Simulation summary

| Crystal | Symmetry | Theory | Mean density of states in a window of roughly ±0.2 eV centred on EF [states/eV per atom] |
|---|---|---|---|
| tetragonal SrAuSi₃ | I4mm, no. 107 | GGA-PBEsol | 0.249 |